Ca3P4 [Fdd2, No. 43]; r²SCAN shifted to the HSE06 gap; long-wavelength refractive index: 3.08; high-frequency relative permittivity: 9.50; refractive index at a wavelength of 589 nm: 3.97; double refraction at long wavelengths: 0.427; birefringence (λ = 589 nm): 0.873; energy at which direct absorption first reaches 1 per micrometre: 1.78 eV
YNiTe2 [P2/m, No. 10]; r²SCAN+rVV10; cell volume per atom: 25.8 Å^3/atom
Sr2MnPd3As4 [P-4m2, No. 115]; r2SCAN; n(Mn 3d) per atom summed over filled states: 5.5; centre of gravity of the occupied Mn 3d states with respect to the Fermi energy: -3.37 eV; n(Pd 4d) per atom summed over filled states: 9.3; centre of gravity of the occupied Pd 4d states with respect to the Fermi energy: -3.38 eV; n(As 4s) per atom summed over filled states: 1.7; centre of gravity of the occupied As 4s states with respect to the Fermi energy: -11.24 eV
SrIrO3 [C2/c, No. 15]; r2SCAN; nearest-neighbour Ir–O distance: 2.01 Å; nearest-neighbour Sr–O distance: 2.54 Å
AgPtCl6 [C2/c, No. 15]; r²SCAN+rVV10; average QTAIM atomic volume of Ag: 16.7 Å^3; average QTAIM atomic volume of Pt: 14.2 Å^3; average QTAIM atomic volume of Cl: 26.8 Å^3
InBiPo [Pnma]; r²SCAN+rVV10; Bi 6p-band center vs. VBM (occupied states): -2.19 eV; n(Po 6p) per atom summed over filled states: 4.2; Po 6p-band center vs. VBM (occupied states): -2.66 eV
YMgRh2Si2 [P-3m1, No. 164]; r2SCAN; electric field gradient V_zz at Rh: 2.51 ×10²¹ V/m²; EFG asymmetry (Rh): 0.00; electric field gradient V_zz at Si: -0.58 ×10²¹ V/m²; EFG asymmetry (Si): 0.00
BaMgPd [Cmcm]; r²SCAN+rVV10; real dielectric function ε_1(633 nm): -5.4; absorptive part ε_2 of the complex permittivity for 633 nm light: 8.9